compound; space group; case; functional; remark; result
Ba₃SiO₅; I4/mcm, #140; Pt-on-Si substitution, 1-in-4 replacement; AM05; -; "net spin magnetisation per cell 2.003 μB; largest on-site spin moment 0.757 μB"
YNiCu; -; film, in (110) orientation,, slab thickness of about 9 Å, indexed in the ordered cell, Cu atoms nearest the surface replaced with Ag; PBEsol; -; density of states within about 0.2 eV of the Fermi energy 0.624 states/eV per atom
Zr₄Pd₂Bi₅Sb; Fmm2, #42; -; HSE06; -; density of states within about 0.4 eV of the Fermi energy 0.451 states/eV per atom
AlB2-type HfB₂(10-11) slab; P6/mmm, #191; 19.2 Å thin film; vdW-DF-cx; doubtful: it includes the strain energy of another functional's geometry; specific surface energy 3.4 J/m²
ScGe2; C2/c; -; r2SCAN+SOC; -; density of states within about 0.4 eV of the Fermi energy 0.389 states/eV per atom
Al₂SiTe; I-42d, #122; -; HSE06; -; cell volume per atom 26 Å^3/atom
MgInBi; Pnma, #62; -; LDA; -; density of states within about 0.4 eV of the Fermi energy 0.226 states/eV per atom
Ba₂YO₃F; P4/nmm, #129; -; BLYP; -; lowest zone-centre optic mode frequency (negative when imaginary) 13.93 cm^-1